Calculated properties

## MgPdCuGa in F-43m
BLYP results
heat of formation: -0.4 eV/atom

## Lu4Pt4AlGa in C2/m
vdW-DF2 results
remark: doubtful: it includes the strain energy of another functional's geometry
heat of formation: -1.0 eV/atom

## PdAuAg in No. 107
PBEsol results
heat of formation: -0.1 eV/atom

## Ta3Co3Rh2 in No. 38
r2SCAN results
heat of formation: -0.2 eV/atom

## IrAl2 in No. 71
PBEsol results
heat of formation: -0.8 eV/atom

## K2Rb2SSe in No. 99
PBEsol results
heat of formation: -1.0 eV/atom

## Ba2CrNbSO5 in No. 107
HSE06 results
remark: not the ground state
heat of formation: -2.5 eV/atom

## Ca2InGaN2 in No. 99
HSE06 results
heat of formation: -0.6 eV/atom

## CuIn4AlTe8 in No. 111
HSE06 results
heat of formation: -0.5 eV/atom

## Rb4SSe in No. 123
mBEEF results
heat of formation: -1.2 eV/atom

## In3Ga2Al2As7 in No. 160
MS-PBEl results
remark: doubtful: it includes the strain energy of another functional's geometry
heat of formation: -0.3 eV/atom

## Pt7Ga in Fm-3m
OFR2 results
remark: doubtful: it includes the strain energy of another functional's geometry
heat of formation: -0.2 eV/atom